Simulation summary

Calculations on vacancy-assisted Mn migration in cubic CNb (Fm$\bar{3}$m, cubic) (substitutional on the Nb site, paired with V_Nb) with RPBE on r²SCAN geometries yield a Mn magnetic moment in the lowest-energy configuration of 2.60 Bohr magnetons.
With DFT-r2SCAN, we obtain for the substitutional-interstitial Mn-O pair (Mn on the Rh site) in cubic Rh (Fm$\bar{3}$m, cubic) (pair at 1.81 Å in a cell of 108 lattice sites, no bridging host atoms, 3 Rh in the first shell of O) a Mn site moment, m(Mn) of 3.35 Bohr magnetons and an O site moment, m(O) of 0.03 Bohr magnetons.